Computed values

FeZn5 (R32)
functional: SevenNet-l3i5 (machine-learned potential)
remark: not the ground state; without LO-TO splitting
ω_max(Γ): 209 cm^-1

C2BrNO (No. 2)
functional: DD-PBE0
theoretical energy gap: 6.93 eV

KAgC2 (No. 123), -2.25% biaxial strain in the (110) plane
functional: hybrid DFT (HSE06)
cell volume per atom: 23.8 Å³ per atom

SrPbAlNbO6 (No. 216)
functional: Hartree-Fock
remark: doubtful: it includes the strain energy of another functional's geometry
mixing energy relative to Sr2AlNbO6 and Pb2AlNbO6 in the Fm-3m structure: 0.650 meV atom⁻¹

BeAg2SnTe4 (I-42m)
functional: PET-OMAD-S (machine-learned potential)
bulk modulus: 47 GPa

Au5InF8 (I-4), on the lattice of Ag5InF8
functional: HISS
remark: doubtful
theoretical Eg (direct): 0.692 eV

MgMnCo2 (No. 123), -0.75% biaxial strain in the (001) plane
functional: hybrid DFT (HSE06)
remark: doubtful: it relaxed to a cell whose proportions differ from the given one's by over 8%
cell volume per atom: 15.3 Å³ per atom

Li2HgCl3I (No. 1)
functional: DFT (PBEsol)
bulk modulus: 14 GPa

RbSnP (No. 160)
functional: WC
theoretical Eg (direct): 0.777 eV

Hf2Zr2CN3 (No. 156)
functional: DFT (PBEsol)
cell volume per atom: 11.8 Å³ per atom

AgCu5 (No. 123), at 5 GPa
functional: HISS
near-Fermi-level density of states (DOS, window half-width ≈ 0.2 eV): 0.215 states/eV per atom

K2HgBr2Cl2 (No. 12)
functional: DFT (LDA)
electron band mass: 0.34 m_0

H2InCl5 (P1)
functional: HSE06+D3(BJ)
theoretical Eg (direct): 4.965 eV
reciprocal of the direction-averaged inverse hole effective mass: 1.878 m_0

Ta2TiN3 (No. 38)
functional: DFT (r2SCAN)
cell volume per atom: 10.5 Å³ per atom

Mg2AuAg (No. 119)
functional: PET-OMAD-S (machine-learned potential)
cell volume per atom: 17.3 Å³ per atom

Ti2Nb4NiRu5 (No. 139)
functional: DFT (PBEsol)
cell volume per atom: 14.8 Å³ per atom